DFT results

1. Nb₂Ta₄C₃ (space group No. 156), neutral boron interstitial, relative to the pure elements, supercell of 36 atoms: DFT (LDA) (remark: doubtful: it includes the strain energy of another functional's geometry) formation energy -0.66 eV
2. Sc4SnC2Sb (space group P-6m2), neutral Sb vacancy, 32-atom cell, from the pure elements: DFT-HSE06 (remark: doubtful: it includes the strain energy of another functional's geometry) formation energy 1.71 eV
3. HfSnPt2Se8 (space group C2/m), neutral Hf-on-Pt antisite, 24-atom cell, from the pure elements: PET-OMAD-S (machine-learned potential) (remark: doubtful: it includes the strain energy of another functional's geometry) formation energy -1.69 eV
4. AlCuSeTe (space group No. 24), neutral copper-site vacancy, relative to the pure elements, supercell of 32 atoms: DFT-r2SCAN formation energy 0.37 eV
5. Cu₂Ba₃Si₄ (space group No. 12), neutral silicon-site vacancy (next to 2 Cu and 1 Si), relative to the pure elements, supercell of 27 atoms: DFT-PBEsol formation energy 1.71 eV
6. Zr2CrIr2CuAl2 (space group P-4m2), neutral Cu-on-Ir antisite (site 1 of 2), 32-atom cell, from the pure elements: r²SCAN+rVV10 (remark: doubtful: it includes the strain energy of another functional's geometry) formation energy 2.07 eV
7. Fe₉ZrHf₂ (space group No. 166), neutral iron-site vacancy (site 2 of 3), relative to the pure elements, supercell of 36 atoms: SevenNet-0 (machine-learned potential) formation energy 1.35 eV
8. CrMo₄ (space group No. 87), neutral molybdenum-on-chromium antisite, supercell size: 25 atoms, chemical potential limit: Mo-rich: DFT-PBEsol formation energy 0.09 eV
9. ZnMgO₂ (space group No. 156), neutral helium interstitial, relative to the pure elements, supercell of 36 atoms: DFT-PBEsol formation energy 1.04 eV
10. MgCu8In3 (space group P3m1), neutral Cu vacancy (site 1 of 4), 36-atom cell, from the pure elements: PET-OMAD-S (machine-learned potential) formation energy 0.79 eV
11. Al₄GaPt (space group No. 70), neutral platinum self-interstitial, relative to the pure elements, supercell of 24 atoms: DFT (LDA) (remark: doubtful: it includes the strain energy of another functional's geometry) formation energy -0.79 eV
12. Al₄Ga₂N₃P₃ (space group No. 156), neutral gallium-site vacancy (3-fold site), relative to the pure elements, supercell of 48 atoms: r²SCAN+D3(BJ) (remark: doubtful) formation energy 4.67 eV